First-principles data

We ran HSE06 on r2SCAN+rVV10 geometries on monoclinic (P21/c) Hf0.5Zr0.5O2 with Lu on 6.25% of the cation sites and compensating vacancies on 1.56% of the O sites (clamped to the polar phase's (001) plane at 0% biaxial strain, in its own lowest orientation, one quasi-random Hf15Zr15Lu2O63 cell) (remark: not checked against measurements) and found that its energy difference from the polar Pca2_1 film, E − E_film(Pca2_1) is -46.8 meV per formula unit. We ran r2SCAN molecular dynamics on one impact of a neutral 5 eV H atom on initially bare Si(100), with buckled dimers (p(2×2)), after adding 13.5 F per nm² (incident along the normal, aimed at a point 0.1 Å from the highest Si atom, on a line that passes 1.30 Å from F 0.8 Å above the top and 1.50 Å from F 0.6 Å above the top, slab at 0 K, depths below the host's highest atom, negative above it) (remark: one trajectory, not a mean) and found that its total kinetic energy of the slab atoms after 12.7 fs is 0.39 eV, its total kinetic energy of the slab atoms after 14.8 fs is 0.30 eV, its total kinetic energy of the slab atoms after 16.9 fs is 0.23 eV, its total kinetic energy of the slab atoms after 19.1 fs is 0.19 eV, its total kinetic energy of the slab atoms after 21.2 fs is 0.20 eV and its total kinetic energy of the slab atoms after 23.4 fs is 0.23 eV. When Hf diffusion in the Ir bulk is calculated with RPBE (remark: the same calculation in r2SCAN missed its lab check), the Em of the substitutional Hf–Ir vacancy pair is 2.49 eV. We ran RPBE-D3//r2SCAN+rVV10 on SiH2(NHtBu)2 adsorbed on bare GaN(10-10) (not dissociated, surface concentration 0.55E14 cm-2) (remark: not checked against measurements; partly dissociated, with a bond stretched by over 18%) and found that its binding energy to the surface (negative if bound) is -3.42 eV. We ran r2SCAN ΔSCF on r2SCAN+rVV10 geometries on a C atom (in CH3; bonded to 3 H, and to O of the surface) of reacted AlMe2Cl (split into CH3AlCl (on Cu and O) and CH3O (with O from the slab, with no bond to the surface)) on clean Cu2O(111) (coverage = 0.81/nm2) (remark: its lab check passed, but had no case like this; another termination may be more stable; the surface is metastable, as it has a lower form; other products may be lower; less sure, as electrons probably drifted into a level that the hole pulls down) and found that its C 1s BE (vs. E_vac of the adsorbate-free surface, one-point calibration to experiment) is 291.68 eV. When the homogeneous gas-phase protolytic reaction between Ti(NH2)2Br2 and NH3 producing Ti(NH2)3Br and HBr is calculated with ωB97X-D3(BJ), the ΔSr(T = 298 K, P = 1 bar) is -8.4 J/(mol K) and the ZPE correction to ΔH_rxn is -10.3 kJ mol⁻¹. We ran PBEsol on Ar impurity at the Sigma 3 (112) symmetric tilt boundary about [1-10] in bcc Mo (one segregated atom for every 0.73 nm² of boundary) (remark: only its sign in r2SCAN was checked against measurements) and found that its Rice-Wang change in cleavage work per impurity atom (negative when embrittling), impurity left in place on cleavage is -6.55 eV. When an m-ZrO2 (-111) slab in vacuum (P21/c, 6 cation layers) (bare, doped with 2 N for O and 1 O vacancy per 44 Å² cell, dopants in the second cation layer) is calculated with LDA on r2SCAN+rVV10 geometries (remark: not checked against measurements; includes a move of the O vacancy to the surface), the dopant solution energy referenced to NH3 (taken up) and H2O (released) is 2.591 eV per N and the vacuum-level offset of the doped film minus that of the undoped film (dopant-side face relative to the opposite face) is -0.42 eV.